DFT results

| Compound | Space group | System | Method | a_iso(¹¹B) [MHz] | Dipolar hyperfine coupling T of ¹¹B (A∥ = a_iso + 2T) [MHz] | e²qQ/h for ¹¹B [MHz] | Spin density integrated over the atom's Voronoi cell [electrons] |
|---|---|---|---|---|---|---|---|
| h-boron nitride | P6_3/mmc | nitrogen vacancy neighboring a magnesium-on-boron substitution, at the measured lattice, charge +1, spin 1/2, about Cs symmetry, nucleus: B with 3 N at 1.42 to 1.47 Å, 1.42 Å from the atom with the most spin, mean of 2 alike | PBEsol on HSE06 geometries | 3.67 | 4.11 | 3.37 | 0.016 |